Computed values

According to rVV10, MoS3 [P2_1/m] has a density of 3.284 g/cm³, a mean distance to the nearest neighbour of 2.214 Å, a lattice constant a of 6.130 Å, a lattice constant b of 4.469 Å, a lattice constant c of 7.402 Å and a β of the conventional cell of 106.7 °.
According to GGA-PBE, Co3HgC [Pm-3m] has a density of 11.34 g/cm³, a mean distance to the nearest neighbour of 2.084 Å, a lattice constant a of 3.849 Å and a mean distance from the Co site to its 2 nearest neighbours of 1.924 Å.